Task: estimate the r2SCAN result for RhOF (Pmn2<sub>1</sub>, no. 31).
Answer: magnetic moment 0.0 μB/atom

Task: estimate the r²SCAN+rVV10 result for CuGaSiSe4 (I-4).
Answer: magnetic moment 0.0 μB/atom

Task: estimate the PBEsol result for HgPo (Fm-3m).
Answer: magnetic moment 0.0 μB/atom

Q: What does r2SCAN give for intermetallic Li<sub>11</sub>Ir<sub>7</sub>Pt<sub>4</sub>Ga<sub>22</sub> (C2/m, no. 12)?
A: The magnetic moment is 0.0 μB/atom.